Computed values

An In atom (bonded to 5 O; 3.48 Å from the defect) at an O vacancy holding one H (charge -1; as H on metal; the missing O was bonded to 2 In, 1 Ga and 1 Zn; nearest metals Ga at 2.1 Å, In at 2.1 Å, Zn at 2.4 Å, In at 2.5 Å and In at 3.6 Å) in amorphous oxide with a metal composition of In:Ga:Zn = 3:2:1 was studied in r2SCAN (remark: such values missed their lab check, which had only other elements; a learned potential made the glass; metals trap two of the electrons, and in HSE06 such forms are almost never as stable as charge +1; includes a lasting rearrangement of the glass), where its quadrupole coupling C_Q of ¹¹⁵In equals -221 MHz and its field-gradient asymmetry η equals 0.89.

Within transition-state theory on r2SCAN+rVV10, the reaction Hf(NMe2)4 → Hf(NMe2)3* + NMe2* (Hf(NMe2)4 = tetrakis(dimethylamido)hafnium) on pristine NiAl(110) (0.92 nm² cell, gas at 10 Pa) (remark: this method missed its lab check on sticking probabilities; crowded by its periodic images; the saddle may be that of another motion) is found to have a log10 of the prefactor of the reaction from the adsorbed state in s⁻¹ (250 °C) of 12.9 and a log10 of the rate constant of the reaction from the adsorbed state in s⁻¹ (250 °C) of 6.5.

Within r2SCAN+rVV10, wurtzite Al$_{0.67}$Sc$_{0.33}$N doped with Ca on 12.5% of cation sites and charge-compensated by vacancies on 4.17% of the N sites (stress-free, one quasi-random Al26Sc16Ca6N46 cell, uniform polarization reversal through the layered hexagonal structure) (remark: not checked against measurements) is found to have a switching barrier of 45.3 meV per formula unit, an energy of the reversed state relative to the start, with the dopants left in place of 12.7 meV per formula unit and a spontaneous polarization (half the charge switched along c) of 75.2 μC/cm².

Within PBE0-D3(BJ) on r2SCAN+rVV10 geometries, one H2O molecule in amorphous SiC:H dielectric whose H atomic fraction is 42% (represented by Si$_{40}$C$_{44}$H$_{60}$) (at one cell's bottleneck, centred 1.59 Å from the nearest atom of the undisturbed glass, closest contact H to H 1.77 Å) (remark: not checked against measurements; the glass is a bond-switching model; what the saddle joins is unconfirmed; the barrier is only a lower bound for its path; a lower path may be missing) is found to have a barrier to permeation (highest point of the easiest path through the glass, relative to the free gas) of 0.40 eV and a barrier to diffusion (highest point of the easiest path through the glass, relative to the lowest site) of 0.77 eV.

Within ωB97M-V/SMD//B3LYP-D4 with no outer waters, aqueous [Ni(C5H5N)(H2O)5]²⁺ (octahedral, triplet, ligand bound by 1 ring N; ligand, in any protonation state: pyridine) is found to have an intrinsic atomic orbital charge on Ni of 1.39 e, an intrinsic atomic orbital charge on the pyridine ligand of 0.14 e, a mean intrinsic atomic orbital charge per water ligand of 0.09 e, an intrinsic atomic orbital charge on the most positive H of 0.435 e and a spin population on Ni of 1.77.

Within rev-vdW-DF2, atomic Br adsorbed on Al/Sc-terminated Al3Sc(111) is found to have a zero-point energy change on adsorption of 0.02 eV, a net Bader charge on the adsorbate of -0.73 e, a work function change on adsorption (one adsorbate per 1.16 nm²) of 0.07 eV and a highest harmonic wavenumber of the adsorbate of 139 cm-1.

Within r2SCAN+rVV10, WF$_6$ on the pristine trigonal α-quartz SiO$_2$ (0001) surface closed by siloxane bridges (coverage 0.70 per nm², intact) is found to have a deformation energy of the surface of 0.00 eV, a deformation energy of the adsorbate of 0.00 eV, an interaction energy of the deformed adsorbate and surface of -0.29 eV and a nonlocal dispersion term of the adsorption energy of -0.20 eV.

A free-standing 0.69 nm thick (11-20) film of Os in P63/mmc (5 atomic layers, 300 K, current along [0001]) was studied in PBEsol on rescaled r2SCAN geometries (remark: not checked against measurements), where its ballistic conductance per width equals 12.4 G₀/nm, its ballistic conductance per cross-sectional area equals 1.41 ×10¹⁵ S/m², its ratio to the bulk's ballistic conductance per area equals 0.976 and its ratio to the bulk's conductivity (at the same constant relaxation time) equals 0.486.

Within RPA@PBEsol//r2SCAN+rVV10, TiCl4 adsorbed on bare In0.5Ga0.5As(110) (coverage 0.69 per nm², intact) (remark: not checked against measurements; the alloy is an ordered stand-in) is found to have an adsorption energy (negative if bound) of -1.02 eV.

a vacancy of O at the 180° domain wall on (010) in polar orthorhombic (Pca21) Hf0.5Zr0.5O2 (with the tetragonal pattern kept and the polar layers in register, cations ordered in planes that alternate along c, charge +2, defect at (0.25, 0.75, 0.25) of the non-polar parent's cell, 3-fold O site, one defect per 53 Å² of wall) was studied in HSE06 on r2SCAN+rVV10 geometries (remark: not checked against measurements; uncorrected for its images' field, which can attract the wall), where its size of its energy difference between the two domains equals 0.001 eV.

Within r2SCAN+rVV10, the reaction Mo(NtBu)2(NMe2)* + H2 → MoH(NtBu)(NHtBu)(NMe2)* on amorphous Al$_2$O$_3$ (7.2 OH per nm²) with Mo(NtBu)2(NMe2)2 chemisorbed at a surface O-H site as O-Mo(NtBu)2(NMe2)* after loss of one dimethylamine molecule (2.22 nm² cell) (remark: one patch of a glass that a learned potential made; the precursor's own reaction is doubtful; the slab has a lower form) is found to have a H-N distance at the transition state (a bond that the reaction forms) of 1.29 Å, a Mo-H distance at the transition state (a bond that the reaction forms) of 1.86 Å, a H-H distance at the transition state (a bond that the reaction breaks) of 1.15 Å and a lower bound on the transition state's imaginary frequency of 1313 cm-1.

Within one-shot HSE06 on r2SCAN+rVV10 orbitals and geometries, a free-standing (010) film of 12 cation layers cut from polar orthorhombic (Pca21) HfO2 (polar axis c, bare) (remark: this method missed its lab check; the k-mesh can miss a band edge) is found to have an ionisation energy (from the bulk band edge, mean of both faces) of 8.50 eV.

a free pair of neutral chromium and technetium atoms (lowest electronic state found, relative to the separate atoms) was studied in scalar-relativistic r2SCAN (remark: not checked against measurements), where its interaction energy (0.6 Å apart) equals 956.7 eV, its interaction energy (0.7 Å apart) equals 525.9 eV and its interaction energy (0.8 Å apart) equals 290.4 eV.

A Ga atom (neighbours O at 1.80, 1.83, 1.88 and 1.90 Å; nearest metal Ga at 3.06 Å; 4.47 Å from the defect) at an O vacancy (charge +1; the missing O was bonded to 3 Ga; nearest metals Ga at 1.7 Å, Ga at 1.7 Å, Ga at 1.9 Å, Ga at 3.2 Å and Zn at 3.3 Å) in Ga-Zn-O in the amorphous phase (Ga:Zn at. ratio 5:1) was studied in r2SCAN (remark: a learned potential made the glass; this form is never the stable one in HSE06), where its net s spin on the atom (in its PAW sphere) equals 0.010 electrons, its net p spin on the atom (in its PAW sphere) equals 0.010 electrons and its net d spin on the atom (in its PAW sphere) equals 0.002 electrons.

F$_\text{O}$–N$_\text{O}$ in B4 ZnO (in its lowest form at each charge) was studied in DD-r2SCAN (remark: its two charges lie on unlike sites or axes; not checked against measurements), where its transition level above valence band (+1/0) equals 1.49 eV, its pressure coefficient of the transition level's height above the valence band (+1/0) equals -10 meV/GPa and its pressure coefficient of the transition level's depth below the conduction band (+1/0) equals 26 meV/GPa.

interstitial H in amorphous InGaZnO$_4$ (cooling rate of 270 × 10¹² K/s) (168-atom sample no. 4, Fermi level at the conduction band minimum, against ½H2) was studied in DD-PBE0 (remark: a learned potential made the glass; not checked against measurements; includes a lasting rearrangement of the glass), where its formation energy at the most stable site (charge -1, as a hydroxyl beside two trapped electrons) equals -1.05 eV.